Calculated properties

When Nb$_4$VN$_5$ in C2/m is calculated with DFT-PBEsol (remark: not the ground state), the net magnetization is 0.00 μB per atom. We ran DFT-PBE on GdAuIn in P-62m and found that its net magnetization is 2.38 μB per atom. When Ru2Co5Ni in P4/mmm is calculated with DFT-PBE, the net magnetization is 0.80 μB per atom. We ran HSEsol on VNbO$_4$ in I-4m2 and found that its net magnetization is 0.33 μB per atom.